DFT results

With DFT (PBEsol), we obtain for In substituting for Si (next to 3 Ge, 5 Mo and 2 Si) in Mo2GeSi3 in Amm2 (16.7% In) a lattice constant a of 4.614 Å, a lattice constant b of 4.600 Å, a lattice constant c of 8.155 Å, a mean distance from the doped site to its 10 nearest neighbours of 2.739 Å and a change in volume per atom of 5.487 %.
Calculations on trigonal HfSnS<sub>4</sub> (hafnium tin sulfide) in P-3m1 with r²SCAN+rVV10 yield a lattice constant a of 3.642 Å and a lattice constant c of 11.83 Å.
With DFT (LDA), we obtain for substitutional Sb on the Si site (SbSi) (site 3 of 3) in trigonal TaSiC<sub>2</sub> in P3m1 (1 in 9) a lattice constant a of 3.205 Å, a lattice constant c of 16.49 Å, a mean distance from the doped site to its 4 nearest neighbours of 2.120 Å and a change in volume per atom of 2.064 %.
Calculations on O substituting for C (site 1 of 3) in Ti6C5N in C2/m (1 in 15) with DFT (LDA) yield a lattice constant a of 5.200 Å, a lattice constant b of 8.996 Å, a lattice constant c of 5.194 Å, a mean distance from the doped site to its 6 nearest neighbours of 2.161 Å and a change in volume per atom of -0.248 %.
Calculations on arsenic on the sulfur site (As_S) (next to 3 W) in VWS₄ in #187 (1 in 16) with PBE+D3(BJ) yield a lattice constant a of 3.159 Å, a lattice constant c of 11.70 Å, a mean distance from the doped site to its 3 nearest neighbours of 2.550 Å and a change in volume per atom of -0.381 %.
With PBE+D3(BJ), we obtain for substitutional Cl on the Se site (ClSe) (site 5 of 6) in trigonal Al<sub>2</sub>Ga<sub>2</sub>Se<sub>3</sub>S in P3m1 (1 in 18) a lattice constant a of 3.704 Å, a lattice constant c of 31.87 Å, a mean distance from the doped site to its 3 nearest neighbours of 2.541 Å and a change in volume per atom of -0.230 %.
Calculations on substitutional Cd on the Ga site (CdGa) in monoclinic ordered In<sub>0.75</sub>Ga<sub>0.25</sub>N in Cm (under +1.2% of biaxial strain in the (001) plane ({10-11} on the underlying hexagonal axes), 1 in 4) with DFT (PBE) yield a lattice constant a of 12.92 Å, a lattice constant b of 3.526 Å, a lattice constant c of 6.066 Å, a mean distance from the doped site to its 4 nearest neighbours of 2.255 Å and a change in volume per atom of 1.056 %.
Calculations on rhombohedral Sb₂SSeTe in #160 with PBE+D3(BJ) yield a lattice constant a of 4.062 Å, a lattice constant c of 28.26 Å, a density of 5.947 g/cm³, a mean distance to the nearest neighbour of 2.824 Å and a mean spacing of the layers of 9.420 Å.